1. NiIrSi4 (space group Aea2): r2SCAN meta-GGA modulus of rigidity 93 GPa, Young modulus 240 GPa
2. ZrGeTe (space group P4/nmm): r2SCAN meta-GGA modulus of rigidity 34 GPa, Young modulus 79 GPa
3. Cs2CuSc3Se6 (space group P321): r2SCAN+rVV10 modulus of rigidity 17 GPa, Young modulus 43 GPa
4. HgInAlS4 (space group I-4): r2SCAN meta-GGA modulus of rigidity 20 GPa, Young modulus 50 GPa
5. K4Sc14S21 (space group C2/m): r2SCAN meta-GGA modulus of rigidity 30 GPa, Young modulus 74 GPa
6. GdAg14Cd6InSn6Te14Se14 (space group C2): r2SCAN+rVV10 modulus of rigidity 12 GPa, Young modulus 33 GPa
7. Y3Mg50Zr (space group P3m1): r2SCAN meta-GGA modulus of rigidity 18 GPa, Young modulus 47 GPa
8. Zr3Pt2N2 (space group P63/mmc): r2SCAN meta-GGA modulus of rigidity 79 GPa, Young modulus 210 GPa
9. Cr8Se13 (space group P-1): r2SCAN meta-GGA modulus of rigidity 33 GPa, Young modulus 82 GPa
10. BaW4N6 (space group Pmm2): r2SCAN meta-GGA modulus of rigidity 81 GPa, Young modulus 216 GPa
11. scandium difluoride (space group P21/c): r2SCAN meta-GGA modulus of rigidity 24 GPa, Young modulus 62 GPa
12. CuTaO3 (space group C2/m): r2SCAN+U+rVV10 modulus of rigidity 26 GPa, Young modulus 69 GPa